DFT results

r2SCAN+rVV10 predicts that Fm-3m CeO2(110) on I-42d CuGaSe2(110) has an ideal work of separation of 1.33 J/m², a shortest distance across the interface of 1.85 Å and an interfacial dipole of -1.69 eV.
r2SCAN+rVV10 gives the cubic CdF2(110)/cubic CdTe(110) interface an ideal work of separation of 0.553 J/m², a shortest distance across the interface of 2.19 Å and an interfacial dipole of -0.602 eV.